* Zr<sub>4</sub>SnSe<sub>10</sub>, neutral selenium vacancy (site 1 of 5) in a sheet, 30-atom cell, from the pure elements: PET-OMAD-S (machine-learned potential) formation energy 2.4 eV
* La<sub>2</sub>ZrRh<sub>4</sub>Sb<sub>3</sub> (P-4m2), neutral antimony vacancy (4-fold site), 30-atom cell, from the pure elements: WC (remark: doubtful: it includes the strain energy of another functional's geometry) formation energy 4.0 eV
* MgB<sub>2</sub>C<sub>2</sub> (Pnnm), neutral carbon self-interstitial, 60-atom cell, from the pure elements: r2SCAN+rVV10 formation energy 4.4 eV
* ordered Ba<sub>0.75</sub>Sr<sub>0.25</sub>Mg (P4/mmm), neutral magnesium vacancy (14-fold site), 32-atom cell, from the pure elements: r2SCAN+rVV10+SOC (remark: doubtful: it includes the strain energy of another functional's geometry) formation energy 0.6 eV
* TlInSb<sub>4</sub> (P6/mmm), neutral indium-on-thallium antisite, 36-atom cell, from the pure elements: PBEsol formation energy 0.1 eV
* Al<sub>5</sub>BN<sub>3</sub>As<sub>3</sub> (P3m1), neutral aluminum vacancy (site 5 of 5), 48-atom cell, from the pure elements: PBEsol formation energy -0.4 eV
* La<sub>3</sub>Al<sub>4</sub>Si<sub>6</sub> (P-3m1), neutral aluminum vacancy (site 1 of 2), 52-atom cell, from the pure elements: HSE06 (remark: doubtful: it includes the strain energy of another functional's geometry) formation energy 1.3 eV
* SrCaSSe (R3m), neutral sulfur-on-selenium antisite, 28-atom cell, from the pure elements: MACE-MPA-0 (machine-learned potential) formation energy -0.2 eV
* Bi2FeAlO6 (R-3), neutral Bi vacancy, 40-atom cell, from the pure elements: HSE06 (remark: not the ground state; doubtful: it includes the strain energy of another functional's geometry) formation energy 6.8 eV
* Ba5Sr4 (I4/mmm), neutral Sr-on-Ba antisite (next to 4 Ba and 4 Sr), 27-atom cell, Ba-rich: optB88-vdW (remark: doubtful: it includes the strain energy of another functional's geometry) formation energy 0.0 eV
* Hf<sub>6</sub>MoAl (C2/m), neutral aluminum-on-hafnium antisite (12-fold site), 32-atom cell, from the pure elements: HSE06 (remark: doubtful: it includes the strain energy of another functional's geometry) formation energy -0.5 eV
* Ti<sub>2</sub>TaMoSi<sub>4</sub> (Pmm2), neutral molybdenum-on-titanium antisite (next to 4 Mo, 6 Si and 2 Ti), 32-atom cell, from the pure elements: WC (remark: doubtful: it includes the strain energy of another functional's geometry) formation energy 1.0 eV